compound & space group & functional & G-modulus [GPa] & Young's modulus [GPa] \\
\hline
TiFePt2 & P4/mmm & r²SCAN & 114 & 289 \\
Sr5V3O13 & P63/m & r2SCAN+U & 32 & 84 \\
cubic PbRh₂Sc & Fm-3m & r²SCAN & 46 & 124 \\
monoclinic Th₂C₂Te & C2/c & r²SCAN & 49 & 125 \\